DFT results

ScAgCsTe3 [#11] was studied in r²SCAN+rVV10, where its Bader partial charge averaged over Cs sites equals 0.77 e, its Bader partial charge averaged over Ag sites equals 0.07 e, its Bader partial charge averaged over Sc sites equals 1.68 e and its Bader partial charge averaged over Te sites equals -0.84 e.

ordered Hf0.8Ti0.2Rh [#123] was studied in r2SCAN meta-GGA, where its Bader partial charge averaged over Hf sites equals 1.60 e, its Bader partial charge averaged over Ti sites equals 1.46 e and its Bader partial charge averaged over Rh sites equals -1.57 e.

Within r2SCAN meta-GGA, Ga2Pt2Pd [#12] is found to have a Bader partial charge averaged over Pd sites of -0.20 e, a Bader partial charge averaged over Pt sites of -0.74 e and a Bader partial charge averaged over Ga sites of 0.84 e.

BiInLa4O [#63] was studied in r²SCAN+rVV10, where its Bader partial charge averaged over La sites equals 1.26 e, its Bader partial charge averaged over In sites equals -1.85 e, its Bader partial charge averaged over Bi sites equals -1.76 e and its Bader partial charge averaged over O sites equals -1.43 e.

Within r²SCAN+rVV10, UNiCsTe3 [#63] is found to have a Bader partial charge averaged over Cs sites of 0.77 e, a Bader partial charge averaged over Ni sites of 0.13 e, a Bader partial charge averaged over U sites of 1.70 e and a Bader partial charge averaged over Te sites of -0.87 e.

Within r²SCAN+rVV10, Y4N2Te3 [#14] is found to have a Bader partial charge averaged over Y sites of 1.94 e, a Bader partial charge averaged over N sites of -1.86 e and a Bader partial charge averaged over Te sites of -1.35 e.

Within r²SCAN+rVV10, Mg(IO3)2·4H2O [P21/c] is found to have a Bader partial charge averaged over Mg sites of 1.78 e, a Bader partial charge averaged over H sites of 0.64 e, a Bader partial charge averaged over I sites of 2.69 e and a Bader partial charge averaged over O sites of -1.23 e.

Sn5Ir3La2 [#36] was studied in r2SCAN meta-GGA, where its Bader partial charge averaged over La sites equals 1.48 e, its Bader partial charge averaged over Ir sites equals -1.48 e and its Bader partial charge averaged over Sn sites equals 0.30 e.

Within r2SCAN meta-GGA, Sc4N [#15] is found to have a Bader partial charge averaged over Sc sites of 0.55 e and a Bader partial charge averaged over N sites of -2.21 e.

Within r2SCAN meta-GGA, Zr3RhSe [Cmcm] is found to have a Bader partial charge averaged over Zr sites of 1.31 e, a Bader partial charge averaged over Rh sites of -2.35 e and a Bader partial charge averaged over Se sites of -1.57 e.

Within r2SCAN meta-GGA, α-NaFeO2-type HfSrN2 is found to have a Bader partial charge averaged over Sr sites of 1.41 e, a Bader partial charge averaged over Hf sites of 2.38 e and a Bader partial charge averaged over N sites of -1.89 e.

Within r2SCAN meta-GGA, Cm2B4O9 [P-1] is found to have a Bader partial charge averaged over Cm sites of 2.22 e, a Bader partial charge averaged over B sites of 2.43 e and a Bader partial charge averaged over O sites of -1.57 e.

Within r2SCAN meta-GGA, Ba3Sr5Cu6Co2O24 [Cm] is found to have a Bader partial charge averaged over Ba sites of 1.59 e, a Bader partial charge averaged over Sr sites of 1.64 e, a Bader partial charge averaged over Cu sites of 1.39 e, a Bader partial charge averaged over Co sites of 1.75 e and a Bader partial charge averaged over O sites of -1.03 e.

Within r2SCAN meta-GGA, W2Ta [#63] is found to have a Bader partial charge averaged over Ta sites of 0.75 e and a Bader partial charge averaged over W sites of -0.37 e.

PdNbZrHf [#99] was studied in r2SCAN meta-GGA, where its Bader partial charge averaged over Hf sites equals 1.01 e, its Bader partial charge averaged over Zr sites equals 1.05 e, its Bader partial charge averaged over Nb sites equals -0.60 e and its Bader partial charge averaged over Pd sites equals -1.46 e.

CsCdInCl6 [P312] was studied in r²SCAN+rVV10, where its Bader partial charge averaged over Cs sites equals 0.90 e, its Bader partial charge averaged over Cd sites equals 1.23 e, its Bader partial charge averaged over In sites equals 1.76 e and its Bader partial charge averaged over Cl sites equals -0.65 e.

C9H11O3N [#1] was studied in r²SCAN+rVV10, where its Bader partial charge averaged over C sites equals 0.37 e, its Bader partial charge averaged over H sites equals 0.15 e, its Bader partial charge averaged over O sites equals -1.22 e and its Bader partial charge averaged over N sites equals -1.32 e.

Within r2SCAN meta-GGA, IrRhVTa [#119] is found to have a Bader partial charge averaged over Ta sites of 1.36 e, a Bader partial charge averaged over V sites of 1.09 e, a Bader partial charge averaged over Rh sites of -0.93 e and a Bader partial charge averaged over Ir sites of -1.52 e.

PtPdSi [#189] was studied in r2SCAN meta-GGA, where its Bader partial charge averaged over Pd sites equals -0.12 e, its Bader partial charge averaged over Pt sites equals -1.13 e and its Bader partial charge averaged over Si sites equals 1.25 e.

Within r²SCAN+rVV10, C9H8S3 [#19] is found to have a Bader partial charge averaged over C sites of -0.12 e, a Bader partial charge averaged over H sites of 0.07 e and a Bader partial charge averaged over S sites of 0.19 e.

AgSe6I2 [#2] was studied in r²SCAN+rVV10, where its Bader partial charge averaged over Ag sites equals 0.41 e, its Bader partial charge averaged over Se sites equals 0.04 e and its Bader partial charge averaged over I sites equals -0.34 e.

Ni3CuO6 [#65] was studied in r²SCAN+U, where its Bader partial charge averaged over Cu sites equals 1.27 e, its Bader partial charge averaged over Ni sites equals 1.41 e and its Bader partial charge averaged over O sites equals -0.92 e.

Ga3Au2Mg2 [#12] was studied in r2SCAN meta-GGA, where its Bader partial charge averaged over Mg sites equals 1.60 e, its Bader partial charge averaged over Au sites equals -1.73 e and its Bader partial charge averaged over Ga sites equals 0.09 e.

Cu4AlS4 [I-42m] was studied in r2SCAN meta-GGA, where its Bader partial charge averaged over Cu sites equals 0.53 e, its Bader partial charge averaged over Al sites equals 2.34 e and its Bader partial charge averaged over S sites equals -1.11 e.

C5H8N2O3 [#4] was studied in r²SCAN+rVV10, where its Bader partial charge averaged over C sites equals 0.87 e, its Bader partial charge averaged over H sites equals 0.26 e, its Bader partial charge averaged over O sites equals -1.24 e and its Bader partial charge averaged over N sites equals -1.33 e.

Within r2SCAN meta-GGA, Ca2Ru3B5 [C2] is found to have a Bader partial charge averaged over Ca sites of 1.41 e, a Bader partial charge averaged over Ru sites of -0.40 e and a Bader partial charge averaged over B sites of -0.33 e.

Au2AgK3Cl9 [#164] was studied in r²SCAN+rVV10, where its Bader partial charge averaged over K sites equals 0.90 e, its Bader partial charge averaged over Ag sites equals 0.75 e, its Bader partial charge averaged over Au sites equals 0.73 e and its Bader partial charge averaged over Cl sites equals -0.55 e.

InIr2Si2 [#139] was studied in r2SCAN meta-GGA, where its Bader partial charge averaged over Ir sites equals -2.24 e, its Bader partial charge averaged over In sites equals 0.73 e and its Bader partial charge averaged over Si sites equals 1.87 e.

Within r²SCAN+rVV10, CuTa4S8 [P-1] is found to have a Bader partial charge averaged over Cu sites of 0.57 e, a Bader partial charge averaged over Ta sites of 1.79 e and a Bader partial charge averaged over S sites of -0.96 e.

Within r2SCAN meta-GGA, Ag3PdLa3 [#44] is found to have a Bader partial charge averaged over La sites of 1.38 e, a Bader partial charge averaged over Pd sites of -1.10 e and a Bader partial charge averaged over Ag sites of -1.01 e.

Within r²SCAN+rVV10, ScNaCl4 [#60] is found to have a Bader partial charge averaged over Na sites of 0.89 e, a Bader partial charge averaged over Sc sites of 2.02 e and a Bader partial charge averaged over Cl sites of -0.73 e.

Within r2SCAN meta-GGA, barium hexafluorohafnate [#67] is found to have a Bader partial charge averaged over Ba sites of 1.77 e, a Bader partial charge averaged over Hf sites of 2.94 e and a Bader partial charge averaged over F sites of -0.78 e.